Computed values

Al3SnCu2 (Fmm2) was studied in r²SCAN, where its mean Sn–neighbor distance (15 nearest neighbors) equals 3.015 angstrom.